Simulation summary

reaction Al(acac)Cl* → AlCl* + acac* on Al-terminated Ni2Al3(10-11), acac: acetylacetonate | optB88-vdW//rev-vdW-DF2 (remark: the same calculation in rev-vdW-DF2 missed its lab check; no saddle was found on the path) | top of the proposed energy profile, referenced to the adsorbed reactant 1.16 eV
scission of Si3H8* into SiH3SiH2* and SiH3* on Si-terminated WSi2 (112) in its tetragonal form, precovered with 12.9 O atoms per nm², surface cell area 1.24 nm² | RPBE//rev-vdW-DF2 (remark: the surface itself rearranges; it may split as it lands; the layer rearranges into a higher form than its reference, and a lower one may exist; may include a further rebuilding of the surface; a lower path may have been missed; no saddle, and the path may rise further; the reactant is unbound in this method, so this means little) | top of the proposed energy profile, referenced to the adsorbed reactant 2.75 eV
reaction Al(C2H5)(EtCp)* → Al(C2H5)* + (EtCp)* on Al-terminated NiAl(100) | RPBE//rev-vdW-DF2 (remark: an adsorbate's ring lies on the surface, and has nearly left its metal; no saddle, as the path falls straight to the products; the top lies below the separated reactants or products) | top of the proposed energy profile, referenced to the adsorbed reactant -0.02 eV
reaction Zr(cyclo[CCHCHCHCH])(CH3)2(Cp)* → Zr(CH3)2(Cp)* + cyclo[CCHCHCHCH]* on Al-terminated D023-ZrAl3(110) | r2SCAN+rVV10//rev-vdW-DF2 (remark: the same calculation in rev-vdW-DF2 missed its lab check; no saddle was found on the path) | top of the proposed energy profile, referenced to the adsorbed reactant 0.18 eV
surface reaction CHC(O)CHC(CH)O_ads → CHC(O)CC(CH)O_ads + H_ads on single-crystal Ir(100) | optB88-vdW//rev-vdW-DF2 (remark: the same calculation in rev-vdW-DF2 missed its lab check; the barrier may be far too high, as the top wasn't joined to the reactant; no saddle, as the path falls straight to the products) | top of the proposed energy profile, referenced to the adsorbed reactant 0.55 eV
the reaction MoF6* → MoF5* + F* on Si-terminated Mo3Si(110) precovered with 17.7 Mo per nm², 1.35 nm² cell | r2SCAN+rVV10//rev-vdW-DF2 (remark: the same calculation in rev-vdW-DF2 missed its lab check on clean surfaces' barriers; it may split as it lands; no saddle, as the path falls straight to the products) | top of the proposed energy profile, referenced to the adsorbed reactant 0.01 eV
Al(CH3)2Cl* → Al(CH3)2* + Cl* on Al/Co-terminated CoAl(110) with 6.6 Cl per nm² already adsorbed, surface cell area 0.91 nm² | rev-vdW-DF2 (remark: this method missed its lab check on clean surfaces' barriers; an adsorbed state may be short-lived; the program warned about an electronic state; the layer rearranges into a higher form than its reference, and a lower one may exist; no saddle, and the path may rise further) | top of the proposed energy profile, referenced to the adsorbed reactant 0.45 eV
SiH3Cl* scission to SiH3* + Cl* over Ni-terminated δ-phase Ni2Si (100) (lattice axes b < a < c) carrying 5.7 preadsorbed CO per nm², surface cell area 1.05 nm² | rev-vdW-DF2 (remark: this method missed its lab check on clean surfaces' barriers; the layer rearranges into a higher form than its reference, and a lower one may exist; it may split as it lands; the barrier may be too high, as the path starts above the reactants' lowest state; no saddle was found on the path) | top of the proposed energy profile, referenced to the adsorbed reactant 0.88 eV
reaction Rh(acac)(cod)* → Rh(cod)* + acac* on Rh(211) precovered with 7.3 CO per nm², 1.78 nm² cell, acac: acetylacetonate, cod: 1,5-cyclooctadiene | rev-vdW-DF2 (remark: this method missed its lab check on clean surfaces' barriers; no saddle, and the path may rise further) | top of the proposed energy profile, referenced to the adsorbed reactant 0.55 eV | Ea,app along the proposed path (gas-phase reactant as reference) -1.48 eV
reaction Co(iPr-amd)2* → Co(iPr-amd)* + iPr-amd* on Co/Si-terminated CoSi(100) precovered with 5.1 Cl per nm², 1.56 nm² cell, iPr-amd: N,N'-diisopropylacetamidinate | optB88-vdW//rev-vdW-DF2 (remark: the same calculation in rev-vdW-DF2 missed its lab check on clean surfaces' barriers; includes a transfer of charge that depends on the cell, and is probably overstated; the surface itself rearranges; the layer rearranges into a higher form than its reference, and a lower one may exist; a lower path may have been missed; no saddle was found on the path) | top of the proposed energy profile, referenced to the adsorbed reactant 1.30 eV
reaction Si2Cl6* → 2 SiCl3* on Si-terminated NbSi2(10-12) precovered with 13.7 F per nm², surface cell area 1.53 nm² | rev-vdW-DF2 (remark: this method missed its lab check on clean surfaces' barriers; the surface itself rearranges; the barrier may be too high, as the path starts above the reactants' lowest state; the layer rearranges into a higher form than its reference, and a lower one may exist; may include a further rebuilding of the surface; no saddle, and the path may rise further) | top of the proposed energy profile, referenced to the adsorbed reactant 3.33 eV
the reaction Si3H8* → SiH3SiH2* + SiH3* on Si-terminated CoSi2(111) precovered with 6.3 CH2CHCH2 per nm², 1.12 nm² cell | rev-vdW-DF2 (remark: this method missed its lab check on clean surfaces' barriers; the surface itself rearranges; the search may have missed a lower arrangement of the layer; no saddle, and the path may rise further) | top of the proposed energy profile, referenced to the adsorbed reactant 2.87 eV | Ea,app along the proposed path (gas-phase reactant as reference) 2.42 eV
reaction Ni(CH2CHCH2)(Cp)* → Ni(Cp)* + CH2CHCH2* on Ni/Si-terminated NiSi(111) precovered with 7.8 Ni per nm², surface cell area 1.16 nm² | optB88-vdW//rev-vdW-DF2 (remark: the same calculation in rev-vdW-DF2 missed its lab check on clean surfaces' barriers; an adsorbed state may be short-lived; the barrier may be far too high, as the top wasn't joined to the reactant; a lower path, on which other bonds change too, may exist; no saddle, as the path falls straight to the products) | top of the proposed energy profile, referenced to the adsorbed reactant 0.15 eV
dissociation of adsorbed Hf(NH2)I into adsorbed Hf(NH2) and I on the Hf/N-terminated HfN(100) surface | optB88-vdW//rev-vdW-DF2 (remark: the same calculation in rev-vdW-DF2 missed its lab check; close to its periodic image, so may depend on the cell's size; no saddle was found on the path; the top lies below the separated reactants or products) | top of the proposed energy profile, referenced to the adsorbed reactant 0.71 eV
H loss from SiH2I2* to give SiHI2* and H* on the Si-terminated (10-12) facet of TaSi2 already carrying 7.9 Br adatoms per nm², surface cell area 1.53 nm² | rev-vdW-DF2 (remark: this method missed its lab check on clean surfaces' barriers; the surface itself rearranges; an adsorbed state may be short-lived; it may split as it lands; the layer has a lower arrangement that the search missed; the layer rearranges into a higher form than its reference, and a lower one may exist; may include a further rebuilding of the surface; the barrier may be far too high, as the top wasn't joined to the reactant; no saddle, as the path falls straight to the products) | top of the proposed energy profile, referenced to the adsorbed reactant 2.07 eV